First-principles data

a free-standing (111) film of 5 cation layers cut from cubic (fluorite, Fm-3m) CeO2, with 3 H2O taken up on each face per 51 Å² cell
functional: LDA on r2SCAN+rVV10 geometries
remark: not checked against measurements
energy relative to the bulk cubic (fluorite, Fm-3m) phase and free H2O at 0 K: 24.4 meV per cation